First-principles data

* Bi2MoO6 (131) [Aea2]: r2SCAN surface energy 0.56 J/m2
* Pd5Tl3 (0001) [P-3m1]: r2SCAN surface energy 0.84 J/m2